DFT results

InGaN2 (Amm2), neutral Ga vacancy (site 1 of 2), 32-atom cell | DFT (r2SCAN) | net spin moment of the cell 3 μB | largest spin moment on one atom 0.670 μB
tetragonal Cu3AuLi16 (I4/m) | WC | density of states within about 0.4 eV of the Fermi level 0.378 states/eV per atom
Al4As3Sb (Cm) | DFT (r2SCAN) | lattice constant a 13.47 Å | lattice constant b 8.185 Å | lattice constant c 9.776 Å | β of the conventional cell 133.5 °
Ti4AuZnC2 (P-6m2), (11-20) surface, 6.1 Å film | PET-OMAD-S (machine-learned potential) | surface energy 2.2 J/m2